DFT results

compound; case; functional; remark; result
Si–O bond cleavage in Si(OH)F2-OSiH3 (a cluster model of SiO2) by F⁻ in aqueous solution; 3 further explicit waters, etchant at 1 mol/L, an alternative to the lowest path found, associative path; r2SCAN-D4/SMD//B3LYP-D4; "this method missed its lab check; rough, as a constrained structure stands in for a saddle"; effective activation Gibbs energy at 25 °C (maximum rise above the lowest preceding minimum, reactants included) 58.6 kJ/mol
the aqueous cleavage of the Ge-O bond of GeF3-OSiH3 (a cluster model of SiGe's oxide) by HF; 3 further explicit waters, etchant at 1 mol/L, a second alternative to the lowest path found, associative path; PBE0-D3(BJ)/SMD//B3LYP-D4; "this method missed its lab check; rough, as a constrained structure stands in for a saddle"; effective activation Gibbs energy at 25 °C (maximum rise above the lowest preceding minimum, reactants included) 38.4 kJ/mol
aqueous Ge–Si cleavage reaction between OH⁻ and Ge(OSiH3)2(SiH3)-SiH3 (a molecular model of SiGe with a native oxide overlayer); 3 further explicit waters, etchant at 1 mol/L, associative path; r2SCAN-D4/SMD//B3LYP-D4; "this method missed its lab check; rough, as its top isn't a saddle; ωB97M-V's barriers for Ge and SiGe are far above those from measured etch rates"; "effective activation Gibbs energy at 25 °C (maximum rise above the lowest preceding minimum, reactants included) 79.2 kJ/mol; log10 of the Eyring rate constant per bond (s⁻¹) at 25 °C and 1 M etchant -1.1"
splitting of Zr(OH)2F-OZr(OH)3 (ZrO2 model cluster) at the Zr–O bond by H2O2 (its O–O bond remaining unbroken) under aqueous conditions; 3 further explicit waters, etchant at 1 mol/L, an alternative to the lowest path found, a path on which the metal first binds the new group; LC-ωPBE-D3(BJ)/SMD//B3LYP-D4; "this method missed its lab check; rough, as a constrained structure stands in for a saddle; the metal has fewer neighbors than in many solids, so may react far more easily than its film; the metal may hold too few waters; ωB97M-V's barriers on metals are below measured ones; forms with a further bridge, which can be much lower, were left out"; effective activation Gibbs energy at 25 °C (maximum rise above the lowest preceding minimum, reactants included) 101.3 kJ/mol
aqueous cleavage of the Si-O bond of Si(OPO(OH)2)(OSiH3)2-OSiH3 (a cluster model of SiO2) by HF2⁻; 3 further explicit waters, etchant at 1 mol/L, associative path; ωB97M-V/SMD//B3LYP-D4; this method missed its lab check; "effective activation Gibbs energy at 25 °C (maximum rise above the lowest preceding minimum, reactants included) 27.1 kJ/mol; log10 of the Eyring rate constant per bond (s⁻¹) at 25 °C and 1 M etchant 8.0"
aqueous cleavage of the B-O bond of [B(OH)F2-OSiH3]⁻ (a cluster model of borosilicate glass) by water; 3 further explicit waters, in pure water, an alternative to the lowest path found, dissociative path; r2SCAN-D4/SMD//B3LYP-D4; "this method missed its lab check; rough, as a constrained structure stands in for a saddle"; effective activation Gibbs energy at 25 °C (maximum rise above the lowest preceding minimum, reactants included) 95.5 kJ/mol
Si-O bond scission in Si(OSiH3)2(CH3)-OSiH3 (low-k OSG cluster model) by aqueous HF in the presence of H3PO4; 3 further explicit waters, etchant at 1 mol/L, its parts already together, associative path; PBE0-D3(BJ)/SMD//B3LYP-D4; this method missed its lab check; "effective activation Gibbs energy at 25 °C (maximum rise above the lowest preceding minimum, reactants included) 81.2 kJ/mol; lg(k/s⁻¹) per bond from Eyring theory at 25 °C and c(preassociated etchant) = 1 mol/L -1.4"
HF-induced splitting of Sn(OH)3-OSn(OH)3 (SnO2 model cluster) at its Sn–O bond under aqueous conditions; no further explicit waters, etchant at 1 mol/L, a path on which the metal first binds the new group; ωB97M-V/C-PCM//B3LYP-D4; "this method missed its lab check; the metal has fewer neighbors than in many solids, so may react far more easily than its film; the metal may hold too few waters; ωB97M-V's barriers on metals are below measured ones; forms with a further bridge, which can be much lower, were left out"; "effective activation Gibbs energy at 25 °C (maximum rise above the lowest preceding minimum, reactants included) 66.5 kJ/mol; log10 of the Eyring rate constant per bond (s⁻¹) at 25 °C and 1 M etchant 1.1"